non-crystalline GeSe2, one triplet O2 molecule by PBE0-D3(BJ) on r²SCAN+rVV10 geometries (remark: not checked against measurements; a learned potential made the glass; the search can miss sites where the gas takes an electron or reacts) => ΔE_sol (free gas → lowest-energy site, negative if exothermic, median over 5 cells) -0.18 eV
non-crystalline As2Se3, one He atom by r²SCAN on r²SCAN+rVV10 geometries (remark: not checked against measurements; a learned potential made the glass) => ΔE_sol (free gas → lowest-energy site, negative if exothermic, median over 5 cells) 0.06 eV
non-crystalline GeS2, one NH3 molecule by r²SCAN+rVV10 (remark: not checked against measurements; a learned potential made the glass) => ΔE_sol (free gas → lowest-energy site, negative if exothermic, median over 5 cells) -1.26 eV, ΔE_sol with ZPE (most stable site, relative to the free gas, < 0 if bound, median of 5 cells) -1.13 eV
non-crystalline ZrSiO4, one Ar atom by rev-vdW-DF2 on r²SCAN+rVV10 geometries (remark: not checked against measurements; a learned potential made the glass) => ΔE_sol (free gas → lowest-energy site, negative if exothermic, median over 5 cells) 0.40 eV
non-crystalline Zr2Al2O7, one Ne atom by r²SCAN on r²SCAN+rVV10 geometries (remark: not checked against measurements; a learned potential made the glass) => ΔE_sol (free gas → lowest-energy site, negative if exothermic, median over 5 cells) 0.43 eV
amorphous Y2Si2O7, one triplet O2 molecule by PBE0-D3(BJ) on r²SCAN+rVV10 geometries (remark: not checked against measurements; a learned potential made the glass; the search can miss sites where the gas takes an electron or reacts) => ΔE_sol (free gas → lowest-energy site, negative if exothermic, median over 5 cells) 0.43 eV
amorphous TiSi2O6, one H2O molecule by rev-vdW-DF2 on r²SCAN+rVV10 geometries (remark: not checked against measurements; a learned potential made the glass) => ΔE_sol (free gas → lowest-energy site, negative if exothermic, median over 5 cells) -0.95 eV
non-crystalline Na2Si2O5, one Ar atom by PBE0-D3(BJ) on r²SCAN+rVV10 geometries (remark: not checked against measurements; a learned potential made the glass) => ΔE_sol (free gas → lowest-energy site, negative if exothermic, median over 5 cells) 0.09 eV
non-crystalline WO3, one Ar atom by rev-vdW-DF2 on r²SCAN+rVV10 geometries (remark: not checked against measurements; a learned potential made the glass; its cells are open ones, with large voids; in some cells counted from a lower form of the glass) => ΔE_sol (free gas → lowest-energy site, negative if exothermic, median over 3 cells) -0.22 eV